crystal	symmetry	case	method	result
hexagonal PtPb	-	-	DFT (r2SCAN)	ρ 14.97 g/cc; cohesive energy Ec 4.56 eV per atom; total density of states (TDOS) at EF 0.47 per eV per atom
orthorhombic PdPb3	Cmce, No. 64	nonmagnetic calculation	DFT (r2SCAN)	ρ 11.57 g/cc; cohesive energy Ec 3.32 eV per atom; total density of states (TDOS) at EF 0.43 per eV per atom
CoSiO3	R-3	-	r2SCAN+U	maximum local magnetic moment 2.57 μB; magnetization 0.00 T; energy of the lowest non-ferromagnetic order relative to the ferromagnetic state -6 meV per magnetic atom
monoclinic Li4ZnIrO6	Cm, No. 8	-	DFT (r2SCAN)	theoretical smallest direct band-gap energy Eg,dir 1.02 eV